DFT results

HSE06 + spin-orbit coupling run on GaAs–Al₀.₂₅Ga₀.₇₅As₀.₄₃₇₅P₀.₅₆₂₅ heterointerface, (001) orientation, at the in-plane lattice constant of GaAs finished: electron barrier from the first layer into the second = 0.191 eV, hole barrier from the first layer into the second = 0.307 eV, calculated first layer's gap = 1.30 eV, calculated second layer's gap = 1.80 eV
r²SCAN+rVV10 with HSE06 band edges run on tetragonal PbTiO₃(100)/WSe₂(0001) heterointerface finished: valence offset (film less substrate) = -0.858 eV, conduction offset (film less substrate) = 0.584 eV
r²SCAN+rVV10 run on I4/mcm Ba3SiO5(112) on Pm-3m LaAlO3(110) finished: work of separation = 0.838 J/m², shortest distance across = 2.39 Å, interface dipole = -2.44 eV
r²SCAN+rVV10 with HSE06 band edges run on vertical CH/PtTeS heterostructure of monolayers (remark: unreliable, as it has next to no gap) finished: electron barrier from the lower sheet into the upper = 3.55 eV
r²SCAN+rVV10 with HSE06 band edges run on CaZn₂As₂(0001) contacted by Ti₂AlN(0001) (remark: this method failed a lab check: a barrier's change between two metals on one substrate) finished: electron barrier = 0.538 eV, hole barrier = 0.676 eV
r²SCAN+rVV10 with HSE06 band edges run on monolayer GaS on NbS2 (remark: this method failed a lab check: a barrier's change between two contacts, against spectra) finished: electron barrier = 2.42 eV, hole barrier = 0.858 eV
HSE06 hybrid DFT run on GdZnSbO [P4/nmm, #129] finished: calculated band gap = 0.97 eV
r²SCAN+rVV10 run on Li₂S(111) deposited on CaS(100) finished: work of separation = 0.417 J/m², shortest distance across = 2.48 Å, interface dipole = -0.312 eV
a dielectric-dependent hybrid + spin-orbit coupling run on β-Al0.25Ga1.75O3/β-Al1.25In0.5Ga0.25O3 on β-Ga2O3(010) (remark: this method failed a lab check: barrier for holes) finished: hole barrier from the first layer into the second = 0.166 eV
HSE06 + spin-orbit coupling run on Zn₀.₉₃₇₅Mg₀.₀₆₂₅S₀.₁₈₇₅Se₀.₈₁₂₅–Al₀.₉₃₇₅Ga₀.₀₆₂₅As₀.₉₃₇₅Sb₀.₀₆₂₅ heterointerface, (110) orientation, at the in-plane lattice constant of GaAs finished: hole barrier from the first layer into the second = -0.864 eV, calculated first layer's gap = 2.44 eV, calculated second layer's gap = 1.77 eV
HSE06 + spin-orbit coupling run on Si0.4375Ge0.5625/Si0.59375Ge0.40625 on Si0.5Ge0.5(110) finished: electron barrier from the first layer into the second = -0.0787 eV, hole barrier from the first layer into the second = 0.128 eV, calculated first layer's gap = 0.953 eV, calculated second layer's gap = 1.00 eV
r²SCAN+rVV10 run on Ca₄P₂O(001) deposited on SrO(100) finished: work of separation = 0.767 J/m², shortest distance across = 2.35 Å, interface dipole = 1.72 eV
r²SCAN+rVV10 run on TiW(100) [bcc (100)] deposited on Pd(100) finished: work of separation = 5.09 J/m², shortest distance across = 2.32 Å, contact potential = -1.13 eV
r²SCAN+rVV10 with HSE06 band edges run on cubic CuI(110)/CuInSe₂(110) heterointerface finished: valence offset (film less substrate) = -0.0325 eV, conduction offset (film less substrate) = 1.78 eV
r²SCAN+rVV10 run on BaSe₃(100) deposited on InP(111)B finished: work of separation = 1.33 J/m², shortest distance across = 2.27 Å, interface dipole = -0.474 eV
r²SCAN+rVV10 with HSE06 band edges run on LiH(100)/BaO(100) heterointerface finished: valence offset (film less substrate) = 0.154 eV, conduction offset (film less substrate) = 0.890 eV
r²SCAN+rVV10 run on MoN(101̄0) deposited on orthorhombic SrZrO₃(010), lattice match 2 (remark: this method failed a lab check: work of separation) finished: work of separation = 2.08 J/m²
r²SCAN+rVV10 run on 2L-GaTe finished: normal stiffness = 29.1 GPa/nm, shear stiffness = 15.5 GPa/nm, gap between the layers' outermost nuclei = 2.24 Å
r²SCAN+rVV10 with HSE06 band edges run on CaNb₂O₄(010) contacted by Ag(111) (remark: this method failed a lab check: a barrier's change between two metals on one substrate) finished: electron barrier = 2.04 eV, hole barrier = 0.0558 eV
r²SCAN+rVV10 with HSE06 band edges run on Ca₂ZnN₂(001)/Si(100) heterointerface, lattice match 2 finished: valence offset (film less substrate) = -0.102 eV, conduction offset (film less substrate) = 0.381 eV
r²SCAN+rVV10 run on CuAu₃(111) deposited on HfS₂(0001) finished: shortest distance across = 2.54 Å, interface dipole = 0.0387 eV
r²SCAN+rVV10 run on GeSe(001) deposited on InS(100), lattice match 2 finished: work of separation = 0.618 J/m², shortest distance across = 2.37 Å, interface dipole = -1.67 eV
r²SCAN+rVV10 with HSE06 band edges run on I-43m Pd16S7(110) on Cmcm SnSe(010) (remark: this method failed a lab check: a barrier's change between two metals on one substrate) finished: electron barrier = -0.00427 eV, hole barrier = 0.494 eV
r²SCAN+rVV10 run on Al(111) deposited on Bi₂Ti₄O₁₁(201̄), lattice match 3 finished: shortest distance across = 1.75 Å, interface dipole = -0.108 eV